First-principles data

## Pd₂GaSb(100) slab [Pmn2₁, orthorhombic], 3.7 Å thick film
PBE results
electronic density of states near the Fermi level (within about 0.2 eV): 0.530 states/eV per atom

## AgCdSb₃ [I4mm, tetragonal]
rVV10 results
E_form: 0.17 eV per atom

## FeSb₂(001) slab [Pnnm, orthorhombic], 5.0 Å thick film
PBE results
magnetization M: 0.55 μB/atom

## AlB2-type HfB₂, neutral missing B atom (VB), supercell of 24 atoms, under hafnium-rich conditions
MS2 results
remark: doubtful: it includes the strain energy of another functional's geometry
E_f: 2.29 eV

## SnS₂ [Fdd2, orthorhombic]
LDA results
remark: doubtful: it relaxed to a cell whose proportions differ from the given one's by over 8%
directionally averaged hole effective mass (harmonic mean): 0.448 mₑ

## TeSe [P4/mmm, tetragonal]
PBEsol results
electronic density of states near the Fermi level (within about 0.2 eV): 0.599 states/eV per atom

## GeSc2SeTe3 [Imm2]
PBE results
E_form: -0.89 eV per atom

## TiSiO₄(100) slab [Cmmm, orthorhombic], 9.4 Å thick film
WC results
remark: doubtful: it includes the strain energy of another functional's geometry
surface energy: 0.88 J/m²